Computed values

| Crystal | Symmetry | Case | Method | Remark | Result |
|---|---|---|---|---|---|
| Pb2ZrTiO6 | R3m | Ga on Ti's site, with the pure elements as reservoirs | rev-vdW-DF2 with HSE06 band edges | not checked against measurements | defect formation energy at mid-gap 4.19 eV; stable charge state q at midgap E$_F$ -1 e |
| wurtzite gallium nitride | P6$_3$mc | oxygen-for-nitrogen substitution, with the pure elements as reservoirs | rev-vdW-DF2 with HSE06 band edges | not checked against measurements | defect formation energy at mid-gap -2.45 eV; stable charge state q at midgap E$_F$ 1 e |
| GeSi$_3$ | P$\bar{4}$m2 | potassium-for-silicon substitution, an ordered alloy, on the 2g site with 2 Si + 2 Ge neighbours at a mean 2.38 Å, with the pure elements as reservoirs | rev-vdW-DF2 with HSE06 band edges | not converged with the cell's size; not checked against measurements | defect formation energy at mid-gap 3.61 eV; stable charge state q at midgap E$_F$ 0.00 e |
| alpha-Al2O3 | R-3c | interstitial Zn, with the pure elements as reservoirs | hybrid DFT (HSE06) | a lower state may be missing; not checked against measurements | defect formation energy at mid-gap 5.42 eV; stable charge state q at midgap E$_F$ 2 e; formation energy at the VBM for charge state +2 -2.69 eV; formation energy at the VBM for charge state 0 10.46 eV; formation energy at the VBM for charge state -2 25.60 eV |
| Aurivillius-phase strontium bismuth tantalate | Cmc2$_1$ | gallium-for-bismuth substitution, with the pure elements as reservoirs | rev-vdW-DF2 with HSE06 band edges | not checked against measurements | defect formation energy at mid-gap -0.11 eV; stable charge state q at midgap E$_F$ 0.00 e |
| diamond-cubic germanium | - | copper interstitial defect, with the pure elements as reservoirs | rev-vdW-DF2 with HSE06 band edges | an unsure finite-size correction; a lower state may be missing; not checked against measurements | defect formation energy at mid-gap 1.84 eV; stable charge state q at midgap E$_F$ 1 e |
| Si2ON2 | Cmc21 | Mo on Si's site, with the pure elements as reservoirs | hybrid DFT (HSE06) | a hybrid suits this metal reservoir poorly; not checked against measurements | defect formation energy at mid-gap 4.55 eV; stable charge state q at midgap E$_F$ 0.00 e; formation energy at the VBM for charge state +2 1.32 eV; formation energy at the VBM for charge state +1 2.23 eV; formation energy at the VBM for charge state 0 4.55 eV; formation energy at the VBM for charge state -1 9.38 eV |
| rhombohedral BaTiO3 | R3m | Hf on Ba's site, with the pure elements as reservoirs | r2SCAN with HSE06 band edges | not checked against measurements | defect formation energy at mid-gap -0.93 eV; stable charge state q at midgap E$_F$ 2 e |
| molybdenite (molybdenum disulfide) | P6$_3$/mmc | yttrium-for-molybdenum substitution, with the pure elements as reservoirs | hybrid DFT (HSE06) | a hybrid suits this metal reservoir poorly; not checked against measurements | defect formation energy at mid-gap 0.41 eV; stable charge state q at midgap E$_F$ -1 e; formation energy at the VBM for charge state -1 1.14 eV; formation energy at the VBM for charge state -2 2.02 eV |
| alpha-quartz GeO2 | P3121 | Fe on Ge's site, with the pure elements as reservoirs | rev-vdW-DF2 with HSE06 band edges | not checked against measurements | defect formation energy at mid-gap 2.25 eV; stable charge state q at midgap E$_F$ 0.00 e |
| zinc-blende silicon carbide | - | bismuth-for-carbon substitution, with the pure elements as reservoirs | r2SCAN with HSE06 band edges | not converged with the cell's size; not checked against measurements | defect formation energy at mid-gap 8.39 eV; stable charge state q at midgap E$_F$ 1 e |
| normal spinel magnesium aluminate | - | copper-for-aluminum substitution, with the pure elements as reservoirs | hybrid DFT (HSE06) | not checked against measurements | defect formation energy at mid-gap 6.41 eV; stable charge state q at midgap E$_F$ -1 e; formation energy at the VBM for charge state +1 6.47 eV; formation energy at the VBM for charge state 0 7.10 eV; formation energy at the VBM for charge state -1 10.00 eV; formation energy at the VBM for charge state -2 15.51 eV |
| hafnium oxide (HfO$_2$) | P4$_2$/nmc | indium-for-hafnium substitution, with the pure elements as reservoirs | hybrid DFT (HSE06) | a hybrid suits this metal reservoir poorly; not checked against measurements | defect formation energy at mid-gap 6.12 eV; stable charge state q at midgap E$_F$ -1 e; formation energy at the VBM for charge state -1 9.27 eV; formation energy at the VBM for charge state -3 20.12 eV |
| gallium aluminum nitride GaAl$_7$N$_8$ | Cm | zinc interstitial defect, an ordered alloy, with the pure elements as reservoirs | rev-vdW-DF2 with HSE06 band edges | a lower state may be missing; not checked against measurements | defect formation energy at mid-gap 5.98 eV; stable charge state q at midgap E$_F$ 2 e |
| zircon (ZrSiO$_4$) | - | potassium interstitial defect, with the pure elements as reservoirs | r2SCAN with HSE06 band edges | a lower state may be missing; not checked against measurements | defect formation energy at mid-gap 4.45 eV; stable charge state q at midgap E$_F$ 1 e |
| cubic aluminum antimonide | - | fluorine-for-antimony substitution, with the pure elements as reservoirs | rev-vdW-DF2 with HSE06 band edges | not checked against measurements | defect formation energy at mid-gap -1.97 eV; stable charge state q at midgap E$_F$ 0.00 e |
| zinc telluride (ZnTe) | F$\bar{4}$3m | germanium-for-zinc substitution, with the pure elements as reservoirs | r2SCAN+rVV10 with HSE06 band edges | not checked against measurements | defect formation energy at mid-gap 2.13 eV; stable charge state q at midgap E$_F$ 0.00 e |
| α-aluminum fluoride | R$\bar{3}$c | beryllium-for-aluminum substitution, with the pure elements as reservoirs | r2SCAN with HSE06 band edges | not checked against measurements | defect formation energy at mid-gap 3.93 eV; stable charge state q at midgap E$_F$ -1 e |
| cubic strontium titanate | - | phosphorus-for-titanium substitution, with the pure elements as reservoirs | rev-vdW-DF2 with HSE06 band edges | not checked against measurements | defect formation energy at mid-gap 3.50 eV; stable charge state q at midgap E$_F$ 1 e |
| ZB gallium arsenide | - | carbon-for-gallium substitution, with the pure elements as reservoirs | r2SCAN with HSE06 band edges | not checked against measurements | defect formation energy at mid-gap 4.95 eV; stable charge state q at midgap E$_F$ 1 e |
| wurtzite ZnO | P63mc | Be on Zn's site, with the pure elements as reservoirs | rev-vdW-DF2 with HSE06 band edges | not checked against measurements | defect formation energy at mid-gap -2.44 eV; stable charge state q at midgap E$_F$ 0.00 e |
| ordered inverse spinel zinc orthostannate | P4$_1$22 | phosphorus-for-zinc substitution, on the 4c site with 4 O neighbours at a mean 1.99 Å, with the pure elements as reservoirs | r2SCAN with HSE06 band edges | an unsure finite-size correction; not checked against measurements | defect formation energy at mid-gap -2.50 eV; stable charge state q at midgap E$_F$ 3 e |
| α-Ga2O3 | R-3c | Zn on Ga's site, with the pure elements as reservoirs | rev-vdW-DF2 with HSE06 band edges | not checked against measurements | defect formation energy at mid-gap 2.19 eV; stable charge state q at midgap E$_F$ -1 e |
| tellurobismuthite (bismuth telluride) | - | copper-for-bismuth substitution, with the pure elements as reservoirs | rev-vdW-DF2 with HSE06 band edges | not checked against measurements | defect formation energy at mid-gap 1.15 eV; stable charge state q at midgap E$_F$ -2 e |